Compound  Space group  Theory  Result
orthorhombic Cs3 Na1 Se2  #72  r²SCAN+rVV10 shifted to the HSE06 gap  refractive index na at 589 nm 2.11; real part of the refractive index for E ∥ b at 589 nm 2.06; n (E ∥ c, λ = 589 nm) 2.04
AgIn5S8  F-43m  r2SCAN  conduction-band density-of-states effective mass 0.13 m_0; 300 K effective density of conduction-band states NC 1.1e+18 cm^-3; energy offset of the second conduction band from the first 1.22 eV; valence-band hole effective mass 1.7 m_0; hole density-of-states effective mass 10 m_0; VB effective density of states at 300 K 8e+20 cm^-3